Simulation summary

Q: What does DFT-r2SCAN give for orthorhombic NaAs [Immm]?
A: The mass density is 3.57 g/cm³, the formation energy with respect to competing phases is 176 meV/atom, the E_coh per atom is 2.32 eV/atom and the total DOS at the Fermi energy is 0.34 per eV per atom.

Q: What does r2SCAN, on the structure from r2SCANh give for rhombohedral CdZnSn2GeTe5 [R3m]?
A: The optical relative permittivity at the r²SCAN level is 17.70.

Q: What does anisotropic Eliashberg theory in r2SCAN give for ScZr2N2S2 [R-3m] (spin-orbit: if heavy)?
A: The anisotropic Eliashberg Tc (r2SCAN, with any spin-orbit correction) is 0.4 K.

Q: What does r2SCAN+D4 give for rhombohedral GeAs2Te4 [R-3m]?
A: The mass density is 6.30 g/cm³ and the formation energy with respect to competing phases is 27 meV/atom.
In experiments on it, the density is 6.26 g/cm³ (trigonal, X-ray density).

Q: What does r2SCAN+rVV10 give for orthorhombic WTe2I [Pmmn]?
A: The cell volume per atom is 30 Å3/atom.

Q: What does DFT-r2SCAN give for cubic K3BaTa4O12 [Im-3m]?
A: The ΔEf is -3.0 eV/atom.

Q: What does DFT-r2SCAN give for rhombohedral Li4Al3NbO8 [R3m]?
A: The bulk modulus K is 157 GPa.

Q: What does r2SCAN+U give for ilmenite-type MnGeO3 [R-3]?
A: The modulus of rigidity (G) is 70 GPa and the Young's modulus is 186 GPa.

Q: What does DFT-HSE06 give for alpha-NaN3?
A: The calculated bandgap is 5.4 eV.

Task: estimate the r2SCAN+rVV10 result for a cubic Sc4Mg4O3(111) slab [F-43m].
Answer: surface energy σ 0.8 J/m²

Task: estimate the DFT-r2SCAN result for orthorhombic Nb6Si5 [Ibam].
Answer: modulus of rigidity (G) 116 GPa and Young's modulus 290 GPa

Q: What does r2SCAN+rVV10 give for monoclinic Ti(SeO3)2 [P21/c]?
A: The modulus of rigidity (G) is 33 GPa and the Young's modulus is 72 GPa.